First-principles data

| Crystal | Space group | Case | Functional | Remark | Result |
|---|---|---|---|---|---|
| Cr1 Ge1 Mn1 V1 (110) | F$\bar{4}$3m | 4.1 Å thick film | DFT-r2SCAN | doubtful | density of electronic states g(E) within roughly 0.2 eV on either side of the Fermi level 0.497 states/eV per atom; degree of spin polarisation around E$_{F}$ -12.57 %; largest single-site spin moment (m$_{max}$) 3.310 Bohr magnetons |
| Al1 F6 K2 | - | (10$\bar{1}$0)-oriented slab, thickness ≈ 10 Å, indices referred to the ordered cell, Na substituted for the outermost K | DFT-HSE06 | - | density of electronic states g(E) within roughly 0.2 eV on either side of the Fermi level 0.421 states/eV per atom |
| C4 Si1 Ta1 Ti2 (11$\bar{2}$0) | P3m1 | 4.9 Å thick film | DFT-r2SCAN | - | density of electronic states g(E) within roughly 0.2 eV on either side of the Fermi level 0.173 states/eV per atom |
| Zr2Ta2Rh | I4/mmm | (110) surface, 9.4 Å film | vdW-DF-C09 | - | density of electronic states g(E) within roughly 0.2 eV on either side of the Fermi level 0.936 states/eV per atom |